Calculated properties

When Ti8Pb3Ge (space group Imm2) is calculated with r²SCAN, the Pb–neighbour distance averaged over the 11 closest atoms is 2.960 Å.